DFT results

| compound | case | theory | remark | C_Q(¹⁷O) [MHz] |
|---|---|---|---|---|
| a-InGaZnO4 obtained at a quenching rate of 3 K ps⁻¹ | O atom (bonded to 3 Ga at 1.83 to 2.29 Å), defect-free quenched configuration #1 | r2SCAN with semicore states | such values missed their lab check; a learned potential made the glass; the sign means little, as η is near 1 | 4.56 |